Simulation summary

r²SCAN+D3(BJ) predicts that O1 S1 Sb2 Se1 (C2/m) has a me* of 0.30 m_e.